First-principles data

crystal, space group, system, functional, remark, result
intermetallic Mg13Mn (010) surface, "C2/m, no. 12", slab thickness = 8.7 Å, DFT (r2SCAN), not the ground state, avg. NN distance rNN 2.963 Å; vertical distance between the film's topmost and bottommost nuclei 7.408 Å; shortest interatomic distance 2.871 Å
intermetallic DyAl, -, "(110)-cut slab, about 10 Å thick, with lutetium in place of the outermost dysprosium", DFT-PBEsol, -, avg. NN distance rNN 3.040 Å; vertical height h between the lowest and highest atoms 7.718 Å; minimum distance d_min from a substitution site to any atom in the rest of the slab 2.983 Å
lithium gallium lead oxide LiGaPb2O6, "P-31m, no. 162", "(10-10) slab, slab thickness = 4.7 Å", DFT (r2SCAN), -, avg. NN distance rNN 1.976 Å; vertical distance between the film's topmost and bottommost nuclei 3.122 Å; shortest interatomic distance 1.887 Å
YScAs, P4/nmm, "(100) surface, 12.2 Å film", DFT (r2SCAN), -, avg. NN distance rNN 2.879 Å; vertical distance between the film's topmost and bottommost nuclei 10.72 Å; shortest interatomic distance 2.788 Å
scandium iron carbide Sc3FeC4, "Immm, no. 71", "(100) slab, slab thickness = 5.0 Å", DFT (r2SCAN), -, avg. NN distance rNN 1.822 Å; vertical distance between the film's topmost and bottommost nuclei 3.385 Å; shortest interatomic distance 1.342 Å
ordered V2In0.5Al0.5C (11-20) surface, "P-6m2, no. 187", slab thickness = 7.3 Å, DFT (r2SCAN), -, avg. NN distance rNN 2.154 Å; vertical distance between the film's topmost and bottommost nuclei 6.362 Å; shortest interatomic distance 1.883 Å
manganese chromium tantalum oxide MnCr2TaO8, "Cmmm, no. 65", "(100) slab, slab thickness = 9.5 Å", DFT (r2SCAN), not the ground state, avg. NN distance rNN 1.883 Å; vertical distance between the film's topmost and bottommost nuclei 8.780 Å; shortest interatomic distance 1.783 Å
intermetallic TiRuPtAl (110) surface, "P4mm, no. 99", slab thickness = 6.6 Å, DFT (r2SCAN), -, avg. NN distance rNN 2.556 Å; vertical distance between the film's topmost and bottommost nuclei 4.579 Å; shortest interatomic distance 2.469 Å
SrSbO2Cl (010) surface, "P21/m, no. 11", slab thickness = 8.3 Å, hybrid DFT (HSE06), -, avg. NN distance rNN 2.249 Å; vertical distance between the film's topmost and bottommost nuclei 6.780 Å; shortest interatomic distance 1.909 Å
magnesium scandium nitride MgSc2N, "P63/mmc, no. 194", "(11-20) slab, slab thickness = 6.4 Å", DFT (r2SCAN), -, avg. NN distance rNN 2.323 Å; vertical distance between the film's topmost and bottommost nuclei 4.835 Å; shortest interatomic distance 2.016 Å
rutile tin dioxide (101) surface, -, slab thickness = 10.7 Å, hybrid DFT (HSE06), -, avg. NN distance rNN 2.017 Å; vertical distance between the film's topmost and bottommost nuclei 9.589 Å; shortest interatomic distance 1.959 Å
intermetallic TaNb5Mo6 (001) surface, "Immm, no. 71", slab thickness = 13.5 Å, DFT (r2SCAN), -, avg. NN distance rNN 2.747 Å; vertical distance between the film's topmost and bottommost nuclei 11.29 Å; shortest interatomic distance 2.725 Å